Calculated properties

We ran DFT-r2SCAN on Pt at the Mo(110)/α-Al2O3(0001) coincidence interface with Al-terminated α-Al2O3 (lowest-energy site, one solute atom per 0.77 nm², 11:4 surface unit cell match, twist angle 7.1°, Al2O3 strain 2.4% and -3.9%) (remark: an idealized interface, with no sites tried inside the Al2O3) and found that its shortest Pt-Al distance from the solute is 2.63 Å, its shortest Pt-Mo distance from the solute is 2.72 Å, its shortest Pt-O distance from the solute is 3.52 Å, its Bader charge of the Pt solute is -1.68 e and its Voronoi volume of the Pt solute is 17.7 Å³.